{"compound": "V4 W1 Zr1", "space_group": "F-43m", "system": "P = 6 GPa", "method": "r2SCAN", "wavenumber of the lowest-lying optical phonon at the Brillouin zone centre (negative if imaginary) [cm⁻¹]": 158.4}
{"compound": "Au1 In1 Sn2", "space_group": "P4mm", "method": "PBEsol", "remark": "doubtful", "S-wave velocity of the polycrystalline material [km/s]": 0.693, "Debye temperature from elastic constants [K]": 82.41}
{"compound": "Ag2 Ba2 F2 Se1 Te1", "space_group": "P4mm", "system": "(100) plane strained biaxially by +1.5%", "method": "r2SCAN+D3(BJ)-ATM", "E_strain [meV atom⁻¹]": 2.987, "half-trace of the in-plane stress tensor (compression negative) [GPa]": 1.335}
{"compound": "C2 Si1 Ti1", "space_group": "Pmc21", "method": "SevenNet-0 (machine-learned potential)", "formation energy per atom [eV per atom]": -0.25}
{"compound": "In2Al2N3As", "space_group": "Pm", "method": "HSE06", "V/N [Å^3/atom]": 15.2}
{"compound": "In1 O8 Sc3 Zn2", "space_group": "R-3m", "system": "same cell size and shape as Zn2Al3InO8", "method": "r2SCAN", "wavenumber of the lowest-lying optical phonon at the Brillouin zone centre (negative if imaginary) [cm⁻¹]": -57.48, "ε∞ (isotropic average)": 4.152, "isotropically averaged refractive index n(λ → ∞)": 2.038, "refractive index difference ne − no": 0.026}
{"compound": "Al6 As4 In1 Sb3", "space_group": "C2/m", "system": "P = 4 GPa", "method": "r2SCAN", "electronic DOS in a window of about ±0.4 eV centered on the Fermi energy [states/eV per atom]": 0.315}
{"compound": "ordered Si0.25Ge0.75", "space_group": "R-3m", "method": "HSEsol", "theoretical band gap Eg [eV]": 0.91}
{"compound": "B4 Ir1", "space_group": "R-3m", "method": "HSE06", "V/N [Å^3/atom]": 8.3}
{"compound": "Au1 Ba1 Te3 Y1", "space_group": "Cmcm", "method": "PBEsol", "mh* (harmonic average over directions) [mₑ]": 0.238, "Voigt–Reuss–Hill shear modulus [GPa]": 18.32, "VRH Young's modulus [GPa]": 47.91, "Poisson's ratio (Voigt–Reuss–Hill average)": 0.307, "longitudinal acoustic velocity (polycrystalline average) [km/s]": 3.005}
{"compound": "Ge2 Mn1 Ni1 Y1", "space_group": "F222", "method": "LDA", "electronic DOS in a window of about ±0.4 eV centered on the Fermi energy [states/eV per atom]": 0.894, "near-EF spin polarization [%]": -16.31, "largest local spin magnetic moment μ_spin [μB]": 1.231}
{"compound": "Co4 Ru1 Si4 W1", "space_group": "Cmmm", "method": "AM05", "electronic DOS in a window of about ±0.4 eV centered on the Fermi energy [states/eV per atom]": 0.950}
{"compound": "Cu1 In2", "space_group": "R-3m", "method": "r2SCAN", "formation energy per atom [eV per atom]": 0.15}
{"compound": "Cs2 O4 W1", "space_group": "I-42m", "method": "HSE12", "theoretical Eg^dir [eV]": 6.077, "Voigt–Reuss–Hill shear modulus [GPa]": 2.37, "VRH Young's modulus [GPa]": 6.76, "C11 [GPa]": 21.15, "C12 [GPa]": 13.94, "C13 [GPa]": 12.20}
{"compound": "C2 Hf1 N2 V3", "space_group": "P3m1", "method": "PBEsol", "C33 [GPa]": 565.7, "C44 [GPa]": 177.0, "Poisson's ratio (Voigt–Reuss–Hill average)": 0.256, "longitudinal acoustic velocity (polycrystalline average) [km/s]": 7.897, "S-wave velocity of the polycrystalline material [km/s]": 4.520, "Debye temperature from elastic constants [K]": 701.3}
{"compound": "N1 Sn1 Y2", "space_group": "R-3m", "method": "SevenNet-l3i5 (machine-learned potential)", "V/N [Å^3/atom]": 20.9}
{"compound": "B6 Mn1 Ti2", "space_group": "R-3m", "method": "LDA", "remark": "doubtful: it includes the strain energy of another functional's geometry", "formation energy per atom [eV per atom]": -0.77}
{"compound": "Ac1 Cl1 S1", "space_group": "F-43m", "system": "(111) plane strained biaxially by -0.5%", "method": "HSE12", "wavenumber of the lowest-lying optical phonon at the Brillouin zone centre (negative if imaginary) [cm⁻¹]": 152.7}
{"compound": "Cd7 Se5 Te2", "space_group": "R-3m", "method": "PET-MAD-S 1.6 (machine-learned potential)", "formation energy per atom [eV per atom]": -0.58}
{"compound": "Al1 In1 Mg4 Pt2", "space_group": "P-6m2", "method": "HSE06", "bulk modulus B0 [GPa]": 93}
{"compound": "2-MnP4", "space_group": "P-1", "system": "(010) plane strained biaxially by -1%", "method": "HSE06", "theoretical band gap Eg [eV]": 1.60, "experimental value": "unstrained MnP4 (monoclinic 8-layer (8L), C2/c): band gap = 0.28 eV (single crystal, thermal gap, twice the resistivity activation energy, resistivity vs temperature)"}
{"compound": "Lu6 S12 Te1", "space_group": "R-3", "method": "PET-OMat-S (machine-learned potential)", "wavenumber of the lowest-lying optical phonon at the Brillouin zone centre (negative if imaginary) [cm⁻¹]": 56.43}
{"compound": "Ba2 O5 Tl2", "space_group": "Ima2", "system": "(001) plane strained biaxially by -2.4%", "method": "r2SCAN+SOC", "E_strain [meV atom⁻¹]": 9.693, "half-trace of the in-plane stress tensor (compression negative) [GPa]": -3.605}
{"compound": "zinc-blende GaSb", "system": "shear strain of +1.2% between the [001] and [110] directions", "method": "r2SCAN", "theoretical Eg^dir [eV]": 0.369, "experimental value": "unstrained GaSb (zincblende, F-43m): band gap = 0.75 eV (300 K)"}